r2SCAN ΔSCF on r2SCAN+rVV10 geometries predicts that a C atom (bonded to 3 H and Pt; one of 2 alike) of intact adsorbed Pt(MeCp)Me3 on bare C54-TiSi2(001) (coverage 0.64 per nm²) (remark: not checked against measurements; the thin slab distorts; the surface is metastable, as it has a lower form; partly dissociated, with a bond stretched by over 18%; at best metastable, as a reacted form is lower) has an initial-state part of the C 1s shift (relative to C bonded to 3 H and Pt in gaseous Pt(MeCp)Me3, after adding the adsorbate-free surface's work function) of -0.11 eV.
r²SCAN gives vacancy-assisted K migration in Al$_3$Ni$_2$ (P$\bar{3}$m1, #164) (on the Ni sublattice, in a pair with one Ni vacancy) (remark: not checked against measurements; an upper bound; activation energies built on it missed their lab check) an E$_m$ in the (001) plane of 3.50 eV, an upper bound on the migration barrier for three-dimensional diffusion of 4.19 eV and a highest saddle-point energy for solute jumps, relative to the most stable solute–vacancy pair of 2.96 eV.
HSE06 gives Fe on Ga's site with added H near the interface of SiO2 on the polar faces of GaN (3.2 Å into the GaN from interface 1, the Ga face, (0001), of GaN against SiO2) (remark: one site in one model; shallow levels aren't counted; its depth differs with its charge) a lowest-energy charge state with the Fermi level at the GaN valence band edge of 1 e and a stable defect charge state at E$_F$ = E$_C$ of GaN of 0.00 e.
BEEF-vdW on rescaled rev-vdW-DF2 geometries predicts that subsurface B migration toward the (10$\bar{1}$0) surface of Ru (B areal density 1.4 nm⁻², from the energetically preferred site 2.15–4.3 Å below the surface to that in the top 2.15 Å) (remark: not checked against measurements) has an overall activation barrier E$_a$ (not ZPE-corrected) of 1.86 eV.
r2SCAN ΔSCF predicts that an O atom (neighbours Zn at 1.83 Å (which has 3 O), Zn at 1.97 Å (5 O), In at 2.04 Å (4 O); 2.59 Å from the defect) at an O vacancy (charge +2; the missing O was bonded to 1 In and 3 Zn; nearest metals Zn at 1.9 Å, Zn at 2.3 Å, Zn at 2.4 Å, In at 2.5 Å and In at 3.3 Å) in a-InZnO (In:Zn = 2:1) (remark: not checked against measurements; a learned potential made the glass; without the cell's charged background, about 0.2 eV higher per unit of positive charge) has an O 1s core-level shift (CLS) from the mean O binding energy in the pristine film of 0.16 eV.
r²SCAN gives a Zn atom (bonded to 4 O; 3.33 Å from the defect) at interstitial H (charge +1; as a hydroxyl; nearest metals Zn at 2.5 Å, Ga at 2.7 Å, In at 2.8 Å, Zn at 3.0 Å and Zn at 3.1 Å) in non-crystalline In–Ga–Zn oxide with [In]:[Ga]:[Zn] = 1:3:6 (remark: not checked against measurements; a learned potential made the glass; without the cell's charged background, about 0.2 eV higher per unit of positive charge; with the core hole its sign may differ) an initial-state zinc 1s core-electron binding energy minus its mean value in the film without defects of 0.22 eV and a Zn 1s binding energy shift without final-state effects, relative to the same atom in the absence of the defect of -0.07 eV.
rev-vdW-DF2//r2SCAN+rVV10 predicts that pristine Cu$_2$O(111) after adsorption of 0.8 HBr/nm² (1.24 nm² surface cell) (remark: a rebuilt layer, which a real surface needn't reach; its electronic state is in doubt) has a ΔV$_{vac}$ relative to the unmodified surface, referenced to the bulk-like potential in the slab interior of -0.09 eV.
r²SCAN predicts that a nearest-neighbor $\mathrm{C_{B}}$–$\mathrm{V_{B}}$ pair in cubic boron nitride (defect charge -1, Cs point symmetry) has a length of the shortest C–N bond at the defect center of 1.397 Å and a total magnetic moment (spin contribution) of 1 Bohr magnetons.
HISS gives a nearest-neighbor $\mathrm{Al_{Ge}}$–$\mathrm{S_{Ge}}$ pair in diamond-cubic germanium (total spin moment of 1 μB in the 0 charge state and 0 μB in the -1 charge state) (remark: it has rearranged away from the named sites; one vibration describes it poorly; such barriers missed their lab check, and real ones can be far lower) a height of the crossing point above the initial-state minimum in the configuration coordinate diagram, electron capture at q = 0 of 0.04 eV, a Marcus-theory energy barrier to electron capture, initial charge 0 of 0.04 eV and an E$_b$ (Marcus), hole capture, q = -1 of 0.07 eV.
r2SCAN+rVV10 with HSE06 band edges gives interstitial Mn in rhombohedral Bi2Se3 (R-3m) (with the pure elements as reservoirs) (remark: a lower state may be missing; not checked against measurements) a defect formation enthalpy with the Fermi energy at midgap of -1.14 eV and a favored charge state for the Fermi level at the gap center of 2 e.
HSE06 predicts that C on N's site next to Ge on Al's site in wurtzite AlN (P63mc) (charge +1, spin 1/2, about Cs symmetry, nucleus: Ge with 3 N at 1.88 to 1.89 Å and 1 C at 1.89 Å, part of the defect, 1.89 Å from the atom with the most spin) (remark: the isotropic part lacks core polarization) has a principal HFCC A(⁷³Ge), smallest in magnitude of 15.9 MHz, an intermediate-magnitude principal value of the ⁷³Ge hyperfine tensor of 16.1 MHz and a largest-magnitude principal value of the ⁷³Ge hyperfine tensor of 17.1 MHz.
DD-r2SCAN + one-dimensional multiphonon theory with HSE06 coupling gives Pd on Ga's site in β-Ga2O3 (C2/m) (on the Ga site with 6 O neighbours at a mean 2.00 Å, net spin 0 μB at charge +1 and 1 μB at charge 0) (remark: the host also self-traps holes; such values missed their lab check badly, and real capture can be far faster) a direct multiphonon hole capture cross-section at room temperature, charge state 0 of 5.3e-21 cm².
LAK on r2SCAN geometries gives an O atom (bonded to 1 Ga and 3 Zn; 3.36 Å from the defect) (the lower in coupling of 2 such) at an O vacancy (charge +2; the missing O was bonded to 2 Ga and 1 Zn; nearest metals Ga at 1.9 Å, Zn at 2.2 Å, Zn at 3.3 Å, Zn at 3.5 Å and Zn at 3.5 Å) in amorphous Ga-Zn oxide (Ga:Zn = 1:5) (remark: such values missed their lab check; a learned potential made the glass; includes a lasting rearrangement of the glass) a ¹⁷O quadrupole coupling C_Q (eQV_zz/h) of -3.43 MHz.
HSE06 gives nitrogen on the oxygen site near the interface of a-Al$_2$O$_3$ on a-In$_3$GaZn$_2$O$_8$ (0.2 Å into the amorphous Al2O3 from interface 1, at a site bonded to 3 Al, Fermi level at the VBM of amorphous In3GaZn2O8, against N2 molecules and O2 molecules) (remark: one site in one model; not checked against measurements) a formation energy of the +1 charge state of 3.72 eV, a formation energy of the 0 charge state of 5.39 eV and a formation energy of the -1 charge state of 6.79 eV.
r2SCAN+rVV10 gives strontium-doped HfO$_2$ in the polar Pca2_1 phase, Sr on 6.25% of cation sites with compensating V_O on 3.12% of O sites ((111) film with ε$_{xx}$ = ε$_{yy}$ = 0% in the film plane, one Hf$_{30}$Sr$_2$O$_{62}$ SQS supercell, all polar units switched together via the tetragonal phase) (remark: the tetragonal structure is distorted) a transition-state volume per cation of 33.69 Å3 and a computed band-gap energy (at the transition state) of 4.15 eV.
r²SCAN predicts that a nearest-neighbor $\mathrm{Ca_{Al}}$–$\mathrm{Cl_{O}}$ pair in alpha-aluminum oxide (most stable configuration of each charge state) (remark: one charge would lose its carrier to a band; not checked against measurements) has a (+1/+2) CTL above the VBM of -0.27 eV, a pressure dependence of the (+2/+1) level above E$_V$, d(E$_T$ − E$_V$)/dP of -9 meV/GPa and a pressure derivative of the (+2/+1) level depth below the conduction-band minimum of 58 meV/GPa.